Calculated properties

DFT-r2SCAN predicts that FeCo3 (space group Immm, #71) has a CIELAB lightness L* of 76, an a* of 0.00, a CIELAB b* of -2 and a chroma in the CIE L*a*b* colour space of 2.

r2SCAN+rVV10 gives Ba4RhI4 (space group C2/m, #12) a CIELAB lightness L* of 54, an a* of 2, a CIELAB b* of 6 and a chroma in the CIE L*a*b* colour space of 6.

DFT-r2SCAN predicts that Cu12Au3Zn (space group P4/mmm, #123) has a CIELAB lightness L* of 85, an a* of 2, a CIELAB b* of 10 and a chroma in the CIE L*a*b* colour space of 11.

DFT-r2SCAN gives Y5Sn4 (space group P63/mcm) a CIELAB lightness L* of 75, an a* of 2, a CIELAB b* of 4 and a chroma in the CIE L*a*b* colour space of 4.

DFT-r2SCAN predicts that La3Ga8Al3 (space group Immm, #71) has a CIELAB lightness L* of 84, an a* of 1, a CIELAB b* of 0.00 and a chroma in the CIE L*a*b* colour space of 1.

DFT-r2SCAN predicts that ScMnFeC2 (space group I-4m2) has a CIELAB lightness L* of 76, an a* of 0.00, a CIELAB b* of 2 and a chroma in the CIE L*a*b* colour space of 2.

DFT-r2SCAN gives MgZn5Ga6 (space group P2/m) a CIELAB lightness L* of 95, an a* of 0.00, a CIELAB b* of -1 and a chroma in the CIE L*a*b* colour space of 1.

DFT-r2SCAN predicts that ScCu6Al (space group Pm-3, #200) has a CIELAB lightness L* of 81, an a* of -1, a CIELAB b* of 4 and a chroma in the CIE L*a*b* colour space of 4.

DFT-r2SCAN gives CaAu5In (space group I-4m2, #119) a CIELAB lightness L* of 86, an a* of -2, a CIELAB b* of 9 and a chroma in the CIE L*a*b* colour space of 10.

DFT-r2SCAN gives Ti2CrIr2AuAl2 (space group P-4m2, #115) a CIELAB lightness L* of 76, an a* of -1, a CIELAB b* of 2 and a chroma in the CIE L*a*b* colour space of 3.

DFT-r2SCAN predicts that Ca3Zn3Ga2 (space group Cmcm) has a CIELAB lightness L* of 82, an a* of -1, a CIELAB b* of 6 and a chroma in the CIE L*a*b* colour space of 6.

DFT-r2SCAN gives HfAlB4 (space group Immm, #71) a CIELAB lightness L* of 76, an a* of -2, a CIELAB b* of 2 and a chroma in the CIE L*a*b* colour space of 3.